First-principles data

When solid C6H20N4Si (SMILES CN(C)N[Si](C)(C)NN(C)C) (molecular crystal, space group P-1, 2 formula units per primitive cell) is calculated with rev-vdW-DF2, the D_calc is 1.099 g/cc and the lowest Γ-point optical phonon wavenumber is 29 cm^-1. When germanium replacing gallium (GeGa) in β-gallium(III) oxide in C2/m (in its lowest form at each charge) is calculated with HSE (remark: not checked against measurements), the ΔE^f (q = +1, E_F = E_v, hydrostatic, ΔV/V_0 = -1.5%) is -14 meV, the ΔE^f (q = +1, E_F = E_v, hydrostatic, ΔV/V_0 = +1.5%) is 13 meV, the ΔE_form (-2% biaxial strain, (001) plane, q = +1, E_F at VBM) is -20 meV, the ΔE_form (+2% biaxial strain, (001) plane, q = +1, E_F at VBM) is 114 meV, the change in defect formation energy at -1% strain under uniaxial stress along [100], charge state +1, Fermi level at the VBM is 0 meV and the change in defect formation energy at +1% strain under uniaxial stress along [100], charge state +1, Fermi level at the VBM is 1 meV. We ran HSE on nitrogen replacing oxygen (NO) in B4 zinc(II) oxide (charge 0, spin 1/2, about Cs symmetry, nucleus: N with 4 Zn at 1.96 to 2.01 Å, part of the defect and with the most spin) (remark: its structure isn't quite that of the measured centre) and found that its ¹⁴N isotropic hyperfine coupling constant is 19.3 MHz, its ¹⁴N anisotropic hyperfine constant b (A∥ = a + 2b) is 32.0 MHz, its e²Qq/h (¹⁴N) is 5.53 MHz, its EFG asymmetry (V_xx − V_yy)/V_zz is 0.01, its site spin magnetisation (Voronoi-cell integration) is 0.695 electrons and its spin-up minus spin-down s occupation in the atom's PAW sphere is 0.016 electrons. We ran ωB97M-V//ωB97X-D3(BJ) on the gas-phase dissociation RuCp(allyl)(CO)⁻ (rearranged) → RuCp(allyl)⁻ + CO (remark: not checked against measurements; far from the other functionals; the ion is at best metastable) and found that its dissociation energy at 0 K is 1.18 eV. When SiH₄ adsorbed on non-crystalline SiO₂ after drying, with strained, exposed Si atoms and 1.4 free OH per square nanometre (coverage 0.69 per nm², intact) is calculated with r²SCAN+rVV10 (remark: one small patch, and a learned potential made the glass; the surface is metastable, as it has a lower form; at best metastable, as a reacted form is lower in r2SCAN+rVV10), the surface distortion energy is 0.02 eV, the adsorbate strain energy (distortion/interaction analysis) is 0.00 eV, the adsorbate-surface interaction energy E_int at the adsorbed geometry is -0.29 eV, the nonlocal vdW term of the adsorption energy is -0.17 eV, the zero-point vibrational energy difference upon adsorption is 0.06 eV and the highest harmonic wavenumber of the adsorbate is 2249 cm^-1. When gaseous AlMe2(OAc) (name: (acetato)dimethylaluminium) is calculated with ωB97M-V//ωB97X-D3(BJ) (remark: the ion is at best metastable), the rms radius of the anion orbital holding the extra electron after geometry relaxation is 1.8 angstrom. We ran r²SCAN+SOC on Hf₃Sb in I4̄ (r2SCAN structure) and found that its ρ₀λ product along a (constant mean free path approximation) is 62.1 ×10⁻¹⁶ Ω m², its ρλ along the c axis at constant λ is 30.5 ×10⁻¹⁶ Ω m² and its resistivity scaling figure of merit ρλ (constant-λ approximation, from orientation-averaged σ) is 46.1 ×10⁻¹⁶ Ω m². We ran ωB97X-D3(BJ) on gaseous In(hfac) (name: (hexafluoroacetylacetonato)indium) and found that its central atom–ligand distance d(In–O) is 2.288 angstrom and its O–In–O interatomic angle is 77 deg. We ran r²SCAN on polar Pca2₁ orthorhombic Hf₀.₅Zr₀.₅O₂ ((111) film at +2% biaxial strain, one quasi-random Hf16Zr16O64 cell, single domain, axis 1 the long one and 3 along the polarization as counted from fluorite) (remark: not checked against measurements) and found that its d33,f along the film normal is -1.55 pm/V. We ran r²SCAN+rVV10 on an isolated Co adatom on Cu(100) whose top layer contains Si at a fraction of 1/4 (remark: this method missed its lab check on metal adatoms; the added element's arrangement is assumed; one such structure, met by chance) and found that its E_ad from the free atom, after surface incorporation or rearrangement is -3.723 eV. When gaseous ZnEt2(OMe2) (name: (dimethyl ether)diethylzinc) is calculated with PBE0-D3(BJ)//ωB97X-D3(BJ) (remark: not checked against measurements; more diffuse functions might bind the anion more; the ion is at best metastable), the vertical photodetachment energy of the anion (loosely associated fragments) is 0.30 eV. When the reaction Hf(NMe2)4 → Hf(NMe2)3* + NMe2* (Hf(NMe2)4 = tetrakis(dimethylamido)hafnium) at a full inhibitor layer of 3-hexyne (bound by hexyne → C6H9* + ½ H2; 3.0 per nm²) on clean (111) facet of Pt (1.67 nm² cell) is calculated with optB88-vdW//r²SCAN+rVV10 (remark: not checked against measurements; from a constrained structure, not a true saddle), the apparent activation energy relative to the separated reactants is 3.47 eV, the activation energy from the adsorbed state is 4.42 eV and the change in transition-state energy on inhibition, inhibited minus uninhibited, most favourable site on each surface is 6.13 eV. We ran r²SCAN + defect scattering theory on iron replacing nickel (FeNi) in nickel monoaluminide (NiAl) in Pm3̄m (remark: not checked against measurements; it's magnetic in only some functionals) and found that its dilute-limit defect resistivity per at.% is 3.49 μΩ cm per at.%. We ran rev-vdW-DF2 on a layer of adsorbed SiF on silicon-terminated CoSi₂ (111) (1.12 nm² cell) and found that its surface work function at 0.9 adsorbates/nm² is 5.26 eV, its adsorbate Bader charge, averaged over the adlayer, at 0.9 adsorbates/nm² is 0.16 e, its surface work function at 3.6 adsorbates/nm² is 5.53 eV, its adsorbate Bader charge, averaged over the adlayer, at 3.6 adsorbates/nm² is 0.07 e, its surface work function at 5.4 adsorbates/nm² is 5.65 eV and its adsorbate Bader charge, averaged over the adlayer, at 5.4 adsorbates/nm² is 0.07 e. We ran B2GP-PLYP-D3(BJ)//ωB97X-D3(BJ) on the gas-phase dissociative electron attachment e⁻ + ZnEt(NH2) → Zn(NH2) + C2H5⁻ (remark: not checked against measurements) and found that its thermodynamic threshold (T = 0 K) is 3.26 eV. When O_i near the a-Al₂O₃/a-InGa₃Zn₂O₈ interface (0.9 Å into the amorphous InGa3Zn2O8 from interface 2, bonded to 1 Al + 1 In + 1 O at charge +2, bonded to 1 Ga + 1 In + 1 Zn at charge -2) is calculated with TASK (remark: one site in one model; the glass itself may hold the carrier; includes a wider rearrangement of the stack; the defect moves or rebonds away from this site; not converged with the cell's size; its depth differs with its charge; the same calculation in HSE06 missed its lab check), the thermodynamic transition level ε(0/-2) relative to the valence band maximum of amorphous InGa₃Zn₂O₈ is 0.45 eV. We ran r²SCAN on the (101)[010] symmetric tilt grain boundary in θ-CuAl₂ doped with interstitial hydrogen (4.34 solute atoms per nm²) (remark: a lower structure of the clean boundary exists) and found that its nearest-neighbor H-Al distance (shortest) is 1.65 angstrom and its increase in normal expansion over the pure, solute-free grain boundary is 0.16 angstrom. We ran spin-polarized r²SCAN+rVV10 on geometries relaxed without spin on a shorted capacitor of polar (Pca21) Hf0.5Zr0.5O2 (001) between Ti-ended TiN(111) electrodes (8 cation planes thick, ordered alloy, rock-salt TiN strained to fit the film, abrupt single-domain model, polarization counted from cubic fluorite, with 1 O added for each outermost cation at its top interface, polarized away from the top interface) (remark: the same calculation in HSE06 missed its lab check; the film became distorted at an interface) and found that its electron barrier height for polarization directed away from the interface is 1.46 eV, its electron SBH at the interface on the head side of the polarization vector is 0.44 eV, its E_F − E_V at the interface that the polarisation points away from is 3.10 eV and its Schottky barrier for holes Φ_Bp (P toward the contact) is 4.11 eV. We ran RPBE//r²SCAN+rVV10 on hydroxyl-terminated monoclinic ZrO₂(1̄11) with 4.5 bridging OH/nm², loaded with 1.5 HCl/nm² (1.33 nm² cell) (remark: a rebuilt layer, which a real surface needn't reach) and found that its change in the vacuum level from the unmodified surface, with potentials aligned deep in the slab is 0.50 eV. We ran DD-PBE0 on HSE06 geometries on hydrogen in an interstitial position (Hᵢ) in sinoite (disilicon dinitride oxide) (charge 0, spin 1/2, about Cs symmetry, nucleus: O with 2 Si at 1.62 Å, 2.34 Å from the atom with the most spin) (remark: this charge is never the stable one) and found that its isotropic part of the ¹⁷O hyperfine tensor is -22.7 MHz, its b(¹⁷O) in A∥ = a + 2b is -5.28 MHz, its C_Q(¹⁷O) is -5.46 MHz and its site spin magnetisation (Voronoi-cell integration) is 0.029 electrons. We ran GGA-PBEsol on Zn-substituted wurtzite BeO (50% cation-site substitution) (stress-free, one quasi-random Be24Zn24O48 cell, single domain) (remark: not checked against measurements) and found that its elastic stiffness coefficient c11 (Voigt notation) is 263 GPa, its elastic stiffness coefficient c12 (Voigt notation) is 123 GPa, its elastic stiffness coefficient c13 (Voigt notation) is 110 GPa, its elastic stiffness coefficient c33 (Voigt notation) is 290 GPa and its elastic stiffness coefficient c44 (Voigt notation) is 66 GPa. We ran PBEsol ΔSCF on r²SCAN+rVV10 geometries on an O atom (bonded to H and C, and to Mg of the surface; donating an H bond to O) of intact adsorbed EtOH on bare MgO (100) substrate (coverage 0.71 per nm²) and found that its O 1s binding energy (referenced to the vacuum level of the adsorbate-free surface, calibrated to one measured line) is 537.35 eV and its binding energy offset of the oxygen 1s photoemission peak from the substrate's own peak is 3.31 eV. When Pca2₁ ZrO₂ with 18.8% Lu on cation sites, compensated by vacancies on 4.69% of O sites (stress-free, one quasi-random Zr26Lu6O61 cell, single domain, axis 1 the long one and 3 along the polarization as counted from fluorite) is calculated with r²SCAN+rVV10 (remark: not checked against measurements; the polar phase is strongly distorted), the elastic stiffness coefficient c44 (Voigt notation) is 64 GPa, the elastic stiffness coefficient c55 (Voigt notation) is 64 GPa and the elastic stiffness coefficient c66 (Voigt notation) is 74 GPa. We ran PBEsol + defect scattering theory on off-center N on the Si site in pentamolybdenum trisilicide (Mo₅Si₃) in I4/mcm (the 4a Si site) (remark: not checked against measurements; another form has nearly the same energy) and found that its orientationally averaged specific residual resistivity (dilute limit) is 38.7 μΩ cm per at.%. We ran LAK on r²SCAN geometries on an H atom (of a hydroxyl; nearest O at 0.987 and 1.71 Å; its O has Ga at 1.89 Å (which has 5 O), Ga at 1.94 Å (5 O)) at an O vacancy holding two H (charge +2; as one H on metal and a hydroxyl; the missing O was bonded to 1 Ga and 3 Zn; nearest metals Ga at 1.7 Å, Zn at 2.1 Å, Zn at 2.2 Å, Zn at 2.7 Å and Ga at 3.0 Å) in In-Ga-Zn oxide (amorphous, 1:3:2 metal atomic ratio) (remark: such values missed their lab check, which had only other elements; a learned potential made the glass; includes a lasting rearrangement of the glass) and found that its C_Q(²H) is 0.222 MHz and its electric-field-gradient (EFG) asymmetry η is 0.10. When an O atom (bonded to 2 In and 1 Ga; 3.93 Å from the defect) at an O vacancy holding one H (charge -1; as H on metal; the missing O was bonded to 1 Ga and 2 Zn; nearest metals Zn at 1.9 Å, Ga at 2.0 Å, Zn at 2.1 Å, Ga at 2.6 Å and Zn at 2.9 Å) in a-InGaZnO₄ is calculated with LAK on r²SCAN geometries (remark: such values missed their lab check; a learned potential made the glass; metals trap two of the electrons, and in HSE06 such forms are almost never as stable as charge +1; includes a lasting rearrangement of the glass), the electric quadrupole coupling constant C_Q of the O-17 nucleus is 5.28 MHz. We ran r²SCAN+rVV10 on the reaction Si-H* + Ru(EtCp)2 → Si-Ru(EtCp)* + EtCpH (Ru(EtCp)2 = bis(ethylcyclopentadienyl)ruthenium) at a full inhibitor layer of (dimethylamino)trimethylsilane (bound by SiMe3(NMe2) + H* → SiC3H9* + C2H7N; 3.4 per nm²) on dimerized Si(100)-(2×1) slab bearing one OH per dimer along one side of the row and one H per dimer along the other (1.18 nm² cell) (remark: not checked against measurements; crowded by its periodic images; from a constrained structure, not a true saddle) and found that its activation energy from the adsorbed state is 7.79 eV. We ran r²SCAN+rVV10//rev-vdW-DF2 on the elementary step Ti(N(CH₃)₂)2Cl₂* + AlH(CH₃)₂* → Ti(N(CH₃)₂)2Cl* + AlH(CH₃)₂Cl* over the Al-terminated (110) surface of Al₃Ti (remark: this method puts whole depositions too far uphill) and found that its reaction energy with each species adsorbed separately is 0.04 eV. We ran ωB97X-D3(BJ) on gaseous Mo(EtCp)⁺ (triplet, rearranged, cation of: (ethylcyclopentadienyl)molybdenum) and found that its shortest Mo–C interatomic distance is 2.091 angstrom. When gallium(III) nitride (GaN) in P6₃mc (wurtzite structure, in biaxial tension in (10-10), equal strains in the plane, free along its normal) is calculated with r²SCAN (remark: past the first instability in r2SCAN), the length of the most stretched Ga–N bond at 14% biaxial strain is 2.257 angstrom, the length of the most stretched Ga–N bond at 16% biaxial strain is 2.350 angstrom, the length of the most stretched Ga–N bond at 18% biaxial strain is 2.460 angstrom and the length of the most stretched Ga–N bond at 20% biaxial strain is 2.625 angstrom. We ran GGA-PBEsol on manganese in an interstitial position (Mnᵢ) in carbon (C) in Fd3̄m (in the lowest form on its migration path) (remark: the same calculation in r2SCAN missed its lab check) and found that its trace of the relaxation volume tensor for q = +1, E_F at the VBM is 15.3 Å3 and its defect relaxation volume in charge state +1 at E_F = E_CBM is 16.1 Å3. When N on O's site in amorphous In-Zn oxide (In:Zn = 1:1) (at an O site originally bonded to Zn at 1.95 Å, In at 2.07 Å, Zn at 2.08 Å, In at 2.14 Å) is calculated with HSE (remark: a learned potential made the glass; not checked against measurements, and a related check on crystals missed; a single hole may be bound too weakly; one site in one model), the (1+/0) CTL below the CBM is 0.96 eV, the (0/1-) CTL below the CBM is 0.92 eV, the (1+/0) CTL above the VBM is 0.99 eV and the (0/1-) CTL above the VBM is 1.02 eV.